Calculated properties

formula; space group; functional; result; experiment
trigonal ZnFeIn2Ga2O7N; P3m1; r2SCAN+U; formation energy -1.71 eV per atom; -
monoclinic trivanadium pentoxide; P2_1/c; r2SCAN+U fit to orders; "magnon bandwidth by the fit to orders 220 meV; Curie-Weiss temperature by the fit to orders 197 K; mean-field Curie temperature by the fit to orders 261 K; spin-wave stiffness by the fit to orders 111 meV Å²"; V3O5 (C2/c): Curie-Weiss temperature = -97 K (fit above the metal-insulator transition)